Calculated properties

With RPBE on r2SCAN geometries, we obtain for a knocked-on gallium atom in gallium antimonide (GaSb) (F$\bar{4}$3m) (144-atom simulation box at 0 K, one trajectory at recoil energy 15.7 eV, 4 bonded Sb neighbours, knock-on along [-1 -0.72 0.65] at 11° to the direction towards one of them, Sb atom 2.6 Å forward along the recoil axis and 0.5 Å off it) (remark: not checked against measurements; the pseudopotentials are a few % off in the closest collision) a max. PE over trajectory frames (perfect lattice taken as zero) of 11.13 eV.

With r²SCAN, we obtain for a recoiling Hf atom in HfO2 (monoclinic baddeleyite structure, axes a < b < c, β = 99°, bonded to 7 O, 192-atom cell at 0 K, kicked along [-1 0.71 -0.52], 22° from pointing at a bonded neighbour, on a line that passes 0.8 Å from the O atom 4.9 Å ahead, one trajectory after a recoil of 32.6 eV) (remark: not checked against measurements) a max. PE over trajectory frames (perfect lattice taken as zero) of 24.02 eV.

With r²SCAN, we obtain for a knocked-on nitrogen atom in Si$_{2}$N$_{2}$O (single 17.2 eV recoil event, 200-atom sinoite supercell with a > b > c at 0 K, struck atom 3-fold coordinated by Si, momentum along [-0.17 1 -0.64], at 54° to the direction of a bonded atom, initial line of flight passing 1.4 Å from the Si atom 1.0 Å ahead) (remark: not checked against measurements) a max. PE over trajectory frames (perfect lattice taken as zero) of 14.93 eV.

With PBEsol on r2SCAN geometries, we obtain for a knocked-on arsenic atom in indium gallium arsenide (InGaAs$_{2}$) (CuAu-ordered zinc blende structure, bonded to 2 Ga and 2 In, 144-atom cell at 0 K, kicked along [1 -0.15 -0.7], 42° from pointing at a bonded neighbour, on a line that passes 1.1 Å from the As atom 4.2 Å ahead, one trajectory after a recoil of 15.7 eV) (remark: not checked against measurements) a max. PE over trajectory frames (perfect lattice taken as zero) of 10.93 eV.

With HSE06 on r2SCAN geometries, we obtain for a knocked-on oxygen atom in indium gallium zinc oxide (InGaZnO$_{4}$) (layered, Ga/Zn ordering, b < a < c, PKA with 1 Ga and 3 In nearest neighbours, 182 atoms at 0 K, fired in the [-0.93 1 -0.13] direction, 51° from the closest bond, track passing 0.7 Å from the O atom 3.3 Å ahead, one simulation of a 20.6 eV kick) (remark: not checked against measurements; may be off, as a trajectory didn't conserve energy well) a max. PE over trajectory frames (perfect lattice taken as zero) of 15.97 eV.

Calculations on a knocked-on indium atom in indium phosphide (InP) (F$\bar{4}$3m) (one 14.3 eV recoil event along [0.34 0.92 -1] in a 144-atom cell at 0 K, 4-fold coordinated by P, launched 49° from the vector to a bonded neighbour, initial line of flight passing 1.0 Å from the In atom 4.0 Å ahead) with PBEsol on r2SCAN geometries (remark: not checked against measurements) yield a max. PE over trajectory frames (perfect lattice taken as zero) of 9.86 eV.

With r2SCAN molecular dynamics, we obtain for a knocked-on aluminum atom in aluminum fluoride (AlF$_{3}$) (α-AlF$_{3}$, 6 F neighbours, 176-atom supercell at 0 K, PKA direction [1 -0.81 -0.19 0.09], 38° from the closest bond direction, impact parameter 1.0 Å with the F atom 3.4 Å ahead, single trajectory at E$_{PKA}$ = 42.8 eV) a potential energy relative to the perfect crystal at 3.22 fs of 4.31 eV, a potential energy relative to the perfect crystal at 5.18 fs of 9.84 eV, a potential energy relative to the perfect crystal at 7.28 fs of 11.51 eV, a potential energy relative to the perfect crystal at 11.25 fs of 10.86 eV, a potential energy relative to the perfect crystal at 16.51 fs of 17.64 eV and a potential energy relative to the perfect crystal at 23.74 fs of 19.13 eV.

With HSE06 on r2SCAN geometries, we obtain for a knocked-on sulfur atom in tungsten sulfide (WS$_{2}$) (2H polytype, bonded to 3 W, 168-atom cell at 0 K, r2SCAN+rVV10 lattice, recoil about 3° off [11$\bar{2}$0] and 47° from a bonded neighbour, impact parameter 0.2 Å to the S atom 3.2 Å ahead, single trajectory at 24.8 eV recoil energy) (remark: not checked against measurements) a max. PE over trajectory frames (perfect lattice taken as zero) of 21.28 eV.

With RPBE on r2SCAN geometries, we obtain for a knocked-on carbon atom in SiC (P6$_{3}$mc) (4H polytype, single trajectory of a 32.6 eV PKA on one of the inequivalent sites, coordinated by 4 Si, 192-atom supercell at 0 K, recoil direction about 3° from [10$\bar{1}$0] and 59° from the direction to a bonded neighbor, impact parameter 0.7 Å with the Si atom 3.5 Å ahead) (remark: not checked against measurements) a max. PE over trajectory frames (perfect lattice taken as zero) of 25.05 eV.

Calculations on a recoiling P atom in GaP (F-43m) (bonded to 4 Ga, 144-atom cell at 0 K, kicked about 3° off [110], 33° from pointing at a bonded neighbour, on a line that passes 0.2 Å from the P atom 3.9 Å ahead, one trajectory after a recoil of 15.7 eV) with r2SCAN molecular dynamics yield a potential energy relative to the perfect crystal at 40.01 fs of 9.69 eV, a potential energy relative to the perfect crystal at 57.92 fs of 11.35 eV, a potential energy relative to the perfect crystal at 86.61 fs of 11.48 eV, a potential energy relative to the perfect crystal at 133.57 fs of 12.54 eV, a potential energy relative to the perfect crystal at 192.74 fs of 10.50 eV and a potential energy relative to the perfect crystal at 291.88 fs of 10.67 eV.

With r2SCAN molecular dynamics, we obtain for a knocked-on aluminum atom in aluminum nitride (AlN) (P6$_{3}$mc) (wz structure, 4 N nearest neighbours, 192 atoms at 0 K, kick direction [-0.52 1 -0.48 0.13], angular offset 41° from a neighbour bond, impact parameter 0.4 Å relative to the Al atom 3.1 Å along the path, one simulation with 61.6 eV kinetic energy given to the PKA) a potential energy relative to the perfect crystal at 3.22 fs of 5.00 eV, a potential energy relative to the perfect crystal at 4.86 fs of 9.63 eV, a potential energy relative to the perfect crystal at 7.16 fs of 13.53 eV, a potential energy relative to the perfect crystal at 10.94 fs of 23.35 eV, a potential energy relative to the perfect crystal at 16.42 fs of 27.19 eV and a potential energy relative to the perfect crystal at 24.14 fs of 28.01 eV.

Calculations on a knocked-on molybdenum atom in molybdenum sulfide (MoS$_{2}$) (2H polytype, bonded to 6 S, 150-atom cell at 0 K, r2SCAN+rVV10 lattice, recoil about 3° off [10$\bar{1}$0] and 65° from a bonded neighbour, impact parameter 1.4 Å to the Mo atom 2.8 Å ahead, single trajectory at 51.4 eV recoil energy) with r2SCAN molecular dynamics yield a potential energy relative to the perfect crystal at 69.03 fs of 36.08 eV, a potential energy relative to the perfect crystal at 103.77 fs of 41.17 eV, a potential energy relative to the perfect crystal at 150.85 fs of 36.60 eV, a potential energy relative to the perfect crystal at 228.98 fs of 31.55 eV, a potential energy relative to the perfect crystal at 340.24 fs of 30.71 eV and a potential energy relative to the perfect crystal at 509.25 fs of 24.72 eV.

With r²SCAN, we obtain for a knocked-on boron atom in BN (hexagonal BN structure, bonded to 3 N, 192-atom cell at 0 K, at r2SCAN+rVV10's lattice, kicked about 3° off [11-20], 33° from pointing at a bonded neighbour, on a line that passes 0.1 Å from the B atom 2.5 Å ahead, one trajectory after a recoil of 81 eV) (remark: not checked against measurements) a max. PE over trajectory frames (perfect lattice taken as zero) of 56.74 eV.

With PBEsol on r2SCAN geometries, we obtain for a knocked-on tungsten atom in tungsten selenide (WSe$_{2}$) (2H polytype (6 Se neighbours), 150-atom box at 0 K on the r2SCAN+rVV10 lattice, knock-on velocity parallel to [1 -0.71 -0.29 -0.73], 24° from head-on at a bonded neighbour, clearing the Se atom 2.3 Å ahead by 1.0 Å, single 27.1 eV knock-on run) (remark: not checked against measurements) a max. PE over trajectory frames (perfect lattice taken as zero) of 19.59 eV.